RuAl (space group Pm-3m, #221), Mg in solid solution, rich limits from the elemental reference phases or the onset of spontaneous vacancy formation, neglecting secondary compound phases
functional: optB86b-vdW on r2SCAN geometries
remark: the same calculation in r2SCAN missed its lab check; this route is in doubt
Ru-rich equilibrium activation enthalpy of diffusion via V_Ru, with its most stable site as the zero of energy: 4.00 eV
Ru-rich equilibrium activation enthalpy of diffusion via V_Al, with its most stable site as the zero of energy: 5.40 eV
Al-rich equilibrium activation enthalpy of diffusion via V_Ru, with its most stable site as the zero of energy: 2.46 eV
Al-rich equilibrium activation enthalpy of diffusion via V_Al, with its most stable site as the zero of energy: 8.90 eV